DFT results

## Ga9Ir2 in Pc, Zn substituting for Ga (site 4 of 9), 1 of 36 replaced
DFT-HSE06 results
remark: doubtful: it includes the strain energy of another functional's geometry
substitution energy: 0.18 eV

## Ge3Y5 in P63/mcm, Pd substituting for Ge, 1 of 12 replaced
DFT-PBEsol results
substitution energy: 1.09 eV

## B2Nb3 in P4/mbm, Sc substituting for Nb (6-fold site), 1 of 18 replaced
optB88-vdW results
remark: doubtful: it includes the strain energy of another functional's geometry
substitution energy: 0.73 eV

## Ir2Sn3Ti3 in P-62m, W substituting for Ti, 1 of 9 replaced
DFT-PBEsol results
substitution energy: 1.97 eV

## hexagonal CrSi2, Co substituting for Si, 1 of 18 replaced
DFT-PBEsol results
remark: doubtful
substitution energy: 1.15 eV

## CaZrSi2O7 in C2, Al substituting for Si, 1 in 6
SevenNet-l3i5 (machine-learned potential) results
substitution energy: 1.90 eV

## Nb2PdS6 in C2/m, Cl substituting for S (site 1 of 3), 1 of 18 replaced
rVV10 results
substitution energy: -0.33 eV

## MnB in Cmcm, Be substituting for Mn, 1 in 12
DFT-HSE06 results
remark: doubtful
substitution energy: 0.96 eV